## bare RuAl(110), surface Ru atom (bonded to 6 Al and 4 Ru, and to F of the adsorbate; 0.1 Å above the adsorbate-free surface's top heavy atom; one of 3 alike) beside reacted WF6 (split into F4W (on Al and Ru) and 2 × F (on Al and Ru)), coverage 1.00 per nm²
r2SCAN on r2SCAN+rVV10 geometries results
remark: other products may be lower
Bader charge of Ru (ground state): -1.58 e
Bader charge of Ru (with the core hole, counting its charge): -1.42 e
range of the initial-state Ru 3d5/2 shifts over the like atoms (highest less lowest): 0.21 eV